DFT results

1. triclinic KCrSn2Cl8 [P-1]: HSE06 computed lowest direct bandgap 3.06 eV, bandgap calculated with spin–orbit coupling (SOC) 2.97 eV
2. tetragonal CdGaBO4 [I-4]: r²SCAN computed lowest direct bandgap 3.48 eV
3. monoclinic BaCuNpSe3 [P2_1/m]: r2SCAN+rVV10 computed lowest direct bandgap 0.42 eV, bandgap calculated with spin–orbit coupling (SOC) 0.00 eV
4. orthorhombic FrAgPuSe3 [Cmcm]: HSE06 computed lowest direct bandgap 1.19 eV
5. orthorhombic La2AgScTe5 [Cmc2_1]: HSE06 computed lowest direct bandgap 0.67 eV, bandgap calculated with spin–orbit coupling (SOC) 0.55 eV, computed smallest direct gap including spin–orbit coupling (SOC) 0.55 eV
6. orthorhombic BiCdS2Cl [Pnma]: HSE06 computed lowest direct bandgap 2.78 eV, bandgap calculated with spin–orbit coupling (SOC) 2.25 eV, computed smallest direct gap including spin–orbit coupling (SOC) 2.25 eV
7. monoclinic BiGaGeO5 [C2/c]: HSE06 computed lowest direct bandgap 3.84 eV, bandgap calculated with spin–orbit coupling (SOC) 3.40 eV, computed smallest direct gap including spin–orbit coupling (SOC) 3.42 eV
8. monoclinic K2CuFe(CN)6 [C2/m]: HSE06 computed lowest direct bandgap 3.24 eV